Computed values

Calculations on the reaction O-H* + Ru(cymene)(chd) → O-Ru(chd)(cymene·H)* (Ru(cymene)(chd) = (1,3-cyclohexadiene)(p-cymene)ruthenium) at a full inhibitor layer of acetic acid (bound by AcOH + OH* → C2H3O2* + H2O; 0.7 per nm²) on methylated amorphous SiO2 with 2.8 × 10¹⁴ Si-CH3/cm² and 1.4 × 10¹⁴ OH/cm² (SiOCH model) (1.45 nm² supercell) with ωB97M-V//r2SCAN+rVV10 (remark: not checked against measurements; an unconfirmed saddle; one patch of a glass that a learned potential made; the slab may have a lower form) yield a transition-state energy relative to the separated reactants of 1.74 eV, an activation energy Ea referenced to the adsorbed state of 2.63 eV and an inhibitor-induced shift in transition-state energy (inhibited minus uninhibited surface, each at its best site) of 0.71 eV.